DFT results

crystal  symmetry  theory  ΔE_f [eV atom⁻¹]
Mg2HgZnS4  R3m  r²SCAN  -1.1
TiGe  Cmmm  PET-OMat-S (machine-learned potential)  -0.5